| formula | case | theory | remark | result |
|---|---|---|---|---|
| gas-phase electron–SiS₂ collision process yielding the SiS⁺ fragment ion, a neutral S atom and 2 free electrons | - | PBE0-D3(BJ)//ωB97X-D3(BJ) | not checked against measurements | Eth (thermochemical, 0 K) 13.84 eV |
| gaseous Fe(CO)3(N2) | name: tricarbonyl(dinitrogen)iron | binary-encounter-Bethe (BEB) theory on Hartree-Fock orbitals with an ωB97M-V threshold | not checked against measurements; Hartree-Fock's electronic state may differ from DFT's | total electron ionization cross section at 8 eV 0.0866 Å²; total electron ionization cross section at 10 eV 0.458 Å²; total electron ionization cross section at 12 eV 0.826 Å²; total electron ionization cross section at 15 eV 1.37 Å²; total electron ionization cross section at 20 eV 2.88 Å²; total electron ionization cross section at 30 eV 6.76 Å² |
| decomposition of surface-bound CH₃CHCHCH₂ to surface-bound CH₂CHCHCH₂ and hydrogen adatom on Ru(10-15) | - | RPBE//rev-vdW-DF2 | not checked against measurements | surface reaction energy ΔE, each adsorbate in its own cell -0.44 eV |
| reaction cyclo[CH2CH2CH2CH2CH2CH2CHCH]* → cyclo[CH2CH2CH2CHCH2CH2CHCH]* + H* on IrAl(110) | - | non-spin-polarized r²SCAN+rVV10//rev-vdW-DF2 in VASP | the same calculation in rev-vdW-DF2 missed its lab check; these minima needn't be the lowest | forward barrier height from the neighboring reactant-side minimum to the saddle point 0.761 eV; intrinsic reverse barrier from the local minimum adjoining the transition state on the product side 0.328 eV |